{"compound": "Ta-substituted Cu(100) with 25% Ta in the first atomic layer", "method": "r²SCAN+rVV10", "remark": "the added element's arrangement is assumed", "first moment of the d-projected DOS of top-layer Cu, relative to the Fermi level [eV]": -2.80, "first moment of the d-projected DOS of top-layer Ta, relative to the Fermi level [eV]": 0.01}